Task: estimate the DFT-PBEsol result for Ta3TiMn8Al4 (Pm-3m, #221).
Answer: mean density of states in a window of roughly ±0.4 eV centred on EF 0.754 states/eV per atom, spin polarisation near the Fermi level -75.66 %, largest on-site spin moment 1.282 μB, MAE (positive for easy axis) 0.000 meV per atom, Ku 0.000 MJ/m³ and μ_orb of the most magnetic element 0.019 μB

Q: What does rMS-RPBEl give for a neutral Au vacancy defect (v_Au) (next to 3 Au, 4 Ca, 3 In and 1 Pd) in Ca2PdAu3In2 (P3m1, #156) (32-atom cell)?
A: The mean density of states in a window of roughly ±0.4 eV centred on EF is 0.437 states/eV per atom.

Q: What does DFT-PBEsol give for a neutral C vacancy (site 2 of 3) in Zr7C3N4 (Cm) (42-atom cell)?
A: The mean density of states in a window of roughly ±0.4 eV centred on EF is 0.266 states/eV per atom.

Task: estimate the HSE12 result for Ca2Pd4SnSi3 (P-4m2, #115).
Answer: mean density of states in a window of roughly ±0.4 eV centred on EF 0.344 states/eV per atom

Q: What does DFT-HSE06 give for Y9Al3SO2 (P-3m1, #164)?
A: The mean density of states in a window of roughly ±0.4 eV centred on EF is 0.541 states/eV per atom and the enthalpy of mixing ΔH_mix from the Pm-3m end members Y3AlO and Y3AlS is 8.656 meV per atom.

Task: estimate the DFT-PBEsol result for a neutral B vacancy defect (v_B) (3-fold site) in MoMn2B4 (Immm, #71) (35-atom cell).
Answer: mean density of states in a window of roughly ±0.4 eV centred on EF 0.433 states/eV per atom, spin polarisation near the Fermi level -7.35 %, total spin magnetic moment of the cell 18.3 μB and largest on-site spin moment 1.904 μB

Q: What does DFT-PBEsol give for La2CoSiGe (Cm)?
A: The mean density of states in a window of roughly ±0.4 eV centred on EF is 0.835 states/eV per atom and the enthalpy of mixing ΔH_mix from the C2/m end members La2CoGe2 and La2CoSi2 is 1.112 meV per atom.

Q: What does DFT-PBEsol give for a neutral Ta vacancy (next to 2 Mo, 2 Ta and 4 W) in Ta3W3Mo2 (Amm2) (32-atom cell)?
A: The mean density of states in a window of roughly ±0.4 eV centred on EF is 0.640 states/eV per atom.

Task: estimate the WC result for Ba2TiSnS6 (P4mm, #99).
Answer: mean density of states in a window of roughly ±0.4 eV centred on EF 0.230 states/eV per atom

Task: estimate the HSEsol result for a Sc substitutional on Ta (Sc_Ta) in TaS2 (tantalum disulfide) (R-3m, #166) (25% Sc).
Answer: mean density of states in a window of roughly ±0.4 eV centred on EF 0.254 states/eV per atom

Task: estimate the AM05 result for VPd2Ag (P4/mmm, #123).
Answer: mean density of states in a window of roughly ±0.4 eV centred on EF 0.873 states/eV per atom

Q: What does DFT-r2SCAN give for a neutral W vacancy defect (v_W) in WAl3 (Pmm2, #25) (32-atom cell)?
A: The mean density of states in a window of roughly ±0.4 eV centred on EF is 0.269 states/eV per atom.

Task: estimate the r2SCAN+D3(BJ)-ATM result for Ba2Pt4Ga3Sb (C222, #21).
Answer: mean density of states in a window of roughly ±0.4 eV centred on EF 0.383 states/eV per atom

Task: estimate the DFT-PBEsol result for Hf3Zr3C2P2 (Cm, #8).
Answer: mean density of states in a window of roughly ±0.4 eV centred on EF 0.410 states/eV per atom and enthalpy of mixing ΔH_mix from the Cmcm end members Zr3CP and Hf3CP -0.008 meV per atom

Q: What does HISS give for a neutral Al antisite on the Zn site (Al_Zn) (next to 2 Al, 2 Mo and 6 Zn) in Mo2Zn9Al3 (P-3m1, #164) (42-atom cell)?
A: The mean density of states in a window of roughly ±0.4 eV centred on EF is 0.236 states/eV per atom.

Q: What does DFT-HSE06 give for a neutral Ga vacancy defect (v_Ga) (site 3 of 5) in Y3TiGa12 (P4/mmm, #123) (32-atom cell)?
A: The mean density of states in a window of roughly ±0.4 eV centred on EF is 0.342 states/eV per atom.

Q: What does DFT-PBEsol give for an Au substitutional on Co (Au_Co) in B2 cobalt monosilicide (3.7% Au)?
A: The mean density of states in a window of roughly ±0.4 eV centred on EF is 0.753 states/eV per atom, the spin polarisation near the Fermi level is -24.55 %, the total spin magnetic moment of the cell is 8.936 μB and the largest on-site spin moment is 0.380 μB.

Q: What does DFT-r2SCAN give for a neutral Ni vacancy (site 1 of 4) in TaFe2Ni9 (P4/mmm) (48-atom cell)?
A: The mean density of states in a window of roughly ±0.4 eV centred on EF is 0.580 states/eV per atom, the spin polarisation near the Fermi level is -48.63 %, the total spin magnetic moment of the cell is 41.14 μB and the largest on-site spin moment is 3.306 μB.

Q: What does DFT-PBEsol give for a neutral native Ca interstitial (Ca_i) in CaYPt4In2 (P-6m2, #187) (32-atom cell)?
A: The mean density of states in a window of roughly ±0.4 eV centred on EF is 0.438 states/eV per atom.

Task: estimate the MS0 result for a neutral Pt antisite on the Ge site (Pt_Ge) (next to 3 Pd and 6 Pt) in PdPtGe (P31m, #157) (27-atom cell).
Answer: mean density of states in a window of roughly ±0.4 eV centred on EF 0.484 states/eV per atom

Task: estimate the DFT-PBEsol result for a neutral Ge vacancy defect (v_Ge) (next to 2 Si and 2 Sn) in SnSi3CGe3 (Pmm2, #25) (32-atom cell).
Answer: mean density of states in a window of roughly ±0.4 eV centred on EF 0.218 states/eV per atom

Q: What does DFT-PBEsol give for CaLa3Pt2 (Pmc2_1, #26)?
A: The mean density of states in a window of roughly ±0.4 eV centred on EF is 0.968 states/eV per atom.

Q: What does DFT-r2SCAN give for neutral N in an interstitial position (N_i) in Ba2GaBi5 (I4mm, #107) (32-atom cell)?
A: The mean density of states in a window of roughly ±0.4 eV centred on EF is 0.438 states/eV per atom.

Task: estimate the DFT (LDA) result for a Hf substitutional on Al (Hf_Al) in NiAl2O4 (nickel aluminate) (I4_1/amd, #141) (1 in 8).
Answer: mean density of states in a window of roughly ±0.4 eV centred on EF 0.460 states/eV per atom, spin polarisation near the Fermi level -98.88 %, total spin magnetic moment of the cell 7 μB and largest on-site spin moment 1.456 μB

Task: estimate the DFT-r2SCAN result for a Pt substitutional on Mo (Pt_Mo) in TaMoN (P4/nmm, #129) (1 in 8).
Answer: mean density of states in a window of roughly ±0.4 eV centred on EF 0.346 states/eV per atom

Task: estimate the r2SCAN+SOC result for Sc5As3 (P6_3/mcm, #193).
Answer: mean density of states in a window of roughly ±0.4 eV centred on EF 0.707 states/eV per atom

Q: What does HISS give for RhGa4Al (I4/mcm, #140)?
A: The mean density of states in a window of roughly ±0.4 eV centred on EF is 0.278 states/eV per atom, the GH is 36.28 GPa, the polycrystalline Young's modulus (Hill) is 97.78 GPa, the C11 is 165.4 GPa, the C12 is 49.03 GPa and the C13 is 82.90 GPa.

Q: What does DFT-PBEsol give for a neutral In antisite on the Ni site (In_Ni) in Ni3AuIn2 (P-6m2, #187) (36-atom cell)?
A: The mean density of states in a window of roughly ±0.4 eV centred on EF is 0.590 states/eV per atom.

Task: estimate the DFT-r2SCAN result for YRuSn3 (I4mm, #107).
Answer: mean density of states in a window of roughly ±0.4 eV centred on EF 0.391 states/eV per atom

Q: What does N12 give for W substituting for V in VRh3 (Pm-3m) (1 in 8)?
A: The mean density of states in a window of roughly ±0.4 eV centred on EF is 0.824 states/eV per atom.

Q: What does vdW-DF3-opt2 give for a Ni substitutional on Pd (Ni_Pd) in RhPdAgIn (F-43m, #216) (1 in 8)?
A: The mean density of states in a window of roughly ±0.4 eV centred on EF is 0.378 states/eV per atom.

Task: estimate the DFT-HSE06 result for a Te substitutional on P (Te_P) (9-fold site) in MgCo6P4 (P-6m2, #187) (1 in 12).
Answer: mean density of states in a window of roughly ±0.4 eV centred on EF 0.404 states/eV per atom